First-principles data

compound, symmetry, method, result
Ca4Bi2S, I4/mmm, r²SCAN+rVV10, volume 31.5 Å³ per atom
La2Ni3RuAs4, #115, DFT-r2SCAN, electronic density of states at the Fermi level N(E_F) 0.31 per eV per atom
Rb3Pu2ZrSe6, C2/m, r²SCAN+rVV10, site-projected magnetic moment of Pu 5.01 μB; site-projected magnetic moment of Zr 0.26 μB
CaMgBi2, #129, r²SCAN+rVV10, plasma energy 4.76 eV; root mean square (RMS) electron velocity on the Fermi surface 9.71 ×10⁵ m/s; figure of merit ρ_0λ 31.7 ×10⁻¹⁶ Ω m²; smallest principal plasma frequency 0.52 eV; largest principal plasma frequency 5.82 eV; resistivity–mean free path product along the best axis 21.9 ×10⁻¹⁶ Ω m²
RaZr(AsO4)2, #12, DFT-r2SCAN, volume 16.6 Å³ per atom
C8H10Li4O13, #20, r²SCAN+rVV10, ⟨V_Bader⟩(Li) 3.2 Å3; ⟨V_Bader⟩(H) 3.5 Å3; ⟨V_Bader⟩(C) 5.4 Å3; ⟨V_Bader⟩(O) 16.9 Å3
Ir2PtZn4, #65, DFT-r2SCAN, ε′(633 nm) -3.1; imaginary part of the dielectric function at 633 nm 14
SrRh2F11, #140, DFT-r2SCAN, conduction-band density-of-states effective mass 15 mₑ; CB effective density of states at 300 K 1.4e+21 per cm³; ΔE to next CB (same spin) 0.00 eV; energy separation to the opposite-spin conduction band minimum 1.77 eV; hole effective mass 9.0 mₑ; hole DOS mass m_dh 10 mₑ